formula  space group  system  theory  remark  conduction-band effective mass [m_e]
Al2SeS  -  sheet, on the lattice of Ga2SeS  r2SCAN  -  0.52
BeHg2SSe2  Cmc21  -  PBEsol  -  0.06
ferroelectric orthorhombic zirconium oxide  -  -  PBEsol  doubtful  1.90
SrPbLa2CoTe2O12  R3, #146  on the lattice of BaSrLa2CoTe2O12  r2SCAN+rVV10  -  3.91